compound & space group & theory & result \\
\hline
orthorhombic AlGa$_{2}$N$_{3}$ & C222$_{1}$ & PET-OMAD-S (machine-learned potential) & formation energy -0.90 eV/atom \\
Ta2TiCo9 & R3m & MACE-MPA-0 (machine-learned potential) & lowest optical phonon at the zone centre (negative if imaginary) 77.02 cm⁻¹ \\